Computed values

The reaction W-O + H2S → W-SH + H-O of one molecule with one W-O bond in glassy WO₃ (product state for one 1.94 Å W–O bond chosen for a low-energy transition state, attacked W bonded to 5 O, leaving O bonded to 2 W with a bond angle of 105°) was studied in r²SCAN+rVV10 (remark: a learned potential made the glass; other bonds change too; its cells are open ones, with large voids; the attacked bond doesn't fully break), where its distance from the attacked W to the leaving O equals 2.15 Å, its distance from the attacked W to the molecule's S equals 2.34 Å, its distance from the molecule's S to the transferred H equals 2.73 Å and its distance from the leaving O to the transferred H equals 0.97 Å.